| Compound | Space group | System | experiment | Method | Remark | Highest Γ-point phonon frequency [cm⁻¹] |
|---|---|---|---|---|---|---|
| SrIn2P2 | R-3m, rhombohedral | - | - | DFT-PBEsol | without LO-TO splitting | 271 |
| niobia | C2/m, monoclinic | +2% uniaxial strain along [001] | unstrained Nb2O5 (N, C2/m): highest zone-centre phonon 995 cm⁻¹ (298 K) | DFT-r2SCAN | without LO-TO splitting | 967 |